crystal & space group & theory & elastic stiffness constant C$_{24}$ [GPa] & elastic stiffness constant C$_{25}$ [GPa] & elastic stiffness constant C$_{26}$ [GPa] & elastic stiffness constant C$_{34}$ [GPa] & elastic stiffness constant C$_{35}$ [GPa] & elastic stiffness constant C$_{36}$ [GPa] \\
\hline
As$_{2}$Cu$_{5}$O$_{12}$ & P$\bar{1}$ & r2SCAN & 4.5 & 11.9 & 5.3 & -12.5 & 35.9 & 0.4 \\